compound	case	method	remark	result
α-cristobalite SiO2(101) surface with 4.9 single silanol groups per nm²	C atom (in C7H12HfNO2; bonded to H, 2 C and Hf; one of 5 alike) of the adsorbed product of the step O-Hf(C5H5)(NMe2)2* + H2O2 → O-Hf(C5H5)(NMe2)(OOH)* + HNMe2 (earlier: HfCp(NMe2)3 binds at O-H and loses NMe2 as HNMe2), coverage 0.61 per nm²	r2SCAN on r2SCAN+rVV10 geometries	the product may have lower forms	atoms-in-molecules (AIM) charge on C in the ground state -0.12 e; Bader charge on core-ionised C, counting the hole's positive charge -1.26 e; Bader electrons gained by the adsorbate upon core-hole creation (overestimates the charge transfer) 0.09; range of initial-state C 1s core-level shifts among like atoms (max − min) 0.08 eV
O-covered Mo(110) (0.50 ML, threefold sites, 2×1)	C atom (bonded to 2 H and 2 C; 1.7 Å above the adsorbate-free surface's top heavy atom) of intact adsorbed 3-hexyne, coverage 0.89 per nm²	r2SCAN on r2SCAN+rVV10 geometries	a bond of the surface opens	atoms-in-molecules (AIM) charge on C in the ground state 0.07 e; Bader charge on core-ionised C, counting the hole's positive charge -1.07 e; Bader electrons gained by the adsorbate upon core-hole creation (overestimates the charge transfer) 0.56
Ru(0001)-p(2×2)-O (θ = 1/4, hcp sites)	C atom (in C6H6, which has no bond to the surface; bonded to H and 2 C; one of 6 alike) of reacted Mo(C6H6)2 (split into C6H6Mo (on O and Ru) and C6H6 (with no bond to the surface)), coverage 0.99 per nm²	r2SCAN on r2SCAN+rVV10 geometries	other products may be lower	atoms-in-molecules (AIM) charge on C in the ground state -0.06 e; range of initial-state C 1s core-level shifts among like atoms (max − min) 0.05 eV
hydroxylated (-111) face of monoclinic-phase HfO2 bearing 2.3 terminal and 2.3 bridging OH groups per square nanometer	C atom (bonded to 3 H and C; one of 3 alike) of intact adsorbed NEt3, coverage 0.76 per nm²	r2SCAN on r2SCAN+rVV10 geometries	-	atoms-in-molecules (AIM) charge on C in the ground state 0.00 e; Bader charge on core-ionised C, counting the hole's positive charge -1.11 e; Bader electrons gained by the adsorbate upon core-hole creation (overestimates the charge transfer) 0.10; range of initial-state C 1s core-level shifts among like atoms (max − min) 0.17 eV
4H-carborundum	N_C–H_i, 4H polytype, charge 0, on the C site with 4 Si at 1.89 Å, atom: C with 4 Si at 1.89 to 1.90 Å, 3.1 Å from the defect	DFT (r2SCAN)	-	QTAIM atomic charge of C in the ground state -2.73 e; change in C Bader charge relative to the perfect crystal 0.00 e
bare (0001)-oriented cobalt surface	C atom (bonded to 3 H and C) of intact adsorbed EtOH, coverage 1.19 per nm²	r2SCAN on r2SCAN+rVV10 geometries	-	atoms-in-molecules (AIM) charge on C in the ground state -0.03 e
bare Ir(111)	C atom (bonded to O and Mo; one of 3 alike) of intact adsorbed Mo(CO)6, coverage 0.98 per nm²	r2SCAN on r2SCAN+rVV10 geometries	at best metastable, as a reacted form is lower	atoms-in-molecules (AIM) charge on C in the ground state 0.92 e; Bader charge on core-ionised C, counting the hole's positive charge 0.28 e; Bader electrons gained by the adsorbate upon core-hole creation (overestimates the charge transfer) 0.87; range of initial-state C 1s core-level shifts among like atoms (max − min) 0.07 eV
(0001) surface of β-Si3N4 with NH2 and NH coverages of 6.0 and 6.0 nm⁻²	C atom (in C4H14N3Ti; bonded to 3 H and N; one of 4 alike) of the adsorbed product of the step N-Ti(NMe2)3* + NH3 → N-Ti(NH2)(NMe2)2* + HNMe2 (earlier: Ti(NMe2)4 binds at N-H and loses NMe2 as HNMe2), coverage 0.67 per nm²	r2SCAN on r2SCAN+rVV10 geometries	the product may have lower forms	atoms-in-molecules (AIM) charge on C in the ground state 0.37 e; Bader charge on core-ionised C, counting the hole's positive charge -0.76 e; Bader electrons gained by the adsorbate upon core-hole creation (overestimates the charge transfer) 0.12; range of initial-state C 1s core-level shifts among like atoms (max − min) 0.18 eV